Simulation summary

We ran r2SCAN+U on cubic Lu1 Ni2 O4 (space group Fd-3m) and found that its d ln M/d ln V is 0.56 and its bulk modulus under hydrostatic loading is 171 GPa.
We ran r2SCAN+rVV10 on C14H32Gd2O28 (space group P-1) and found that its onset of opposite-spin states below the top of the valence band is 0.01 eV and its energy separation between the spin-up and spin-down conduction band minima is 0.04 eV.
We ran r2SCAN+rVV10 on Rb8As2Te (space group Immm) and found that its electron effective mass along [010] is 0.21 m0, its effective mass of electrons along the crystallographic a axis is 0.21 m0 and its effective mass of electrons along the crystallographic c axis is 0.23 m0.
We ran r2SCAN+U on CaCr2(PO4)2 (space group P-1) and found that its ΔHf is -2.60 eV per atom.
When hexagonal Nb1 Se4 Ta1 (space group P-6m2) is calculated with r2SCAN+rVV10, the shear modulus μ is 28.6 GPa, the modulus of elasticity is 70.8 GPa, the Poisson's ratio is 0.24, the D_calc is 7.32 g/cc, the bulk modulus under hydrostatic loading is 33.8 GPa and the AU is 4.1.
When orthorhombic Cu2 Ni1 O7 Sr2 Y1 (space group Ima2) is calculated with r2SCAN+U, the B0 is 129 GPa.
We ran r2SCAN+rVV10 on tetragonal Ag1 Cu1 Ge1 Te4 Zn1 (space group I-4) and found that its ρ × λ (worst axis) is 542 ×10⁻¹⁶ Ω m².
We ran r²SCAN on monoclinic Ba2 K1 O15 P5 (space group Pc) and found that its number of electrons in occupied 3p states per K atom is 6.0, its occupied K 3p band center relative to the valence band maximum is -10.77 eV, its number of electrons in occupied 5p states per Ba atom is 5.9, its occupied Ba 5p band center relative to the valence band maximum is -9.74 eV, its number of electrons in occupied 3p states per P atom is 1.2 and its occupied P 3p band center relative to the valence band maximum is -5.49 eV.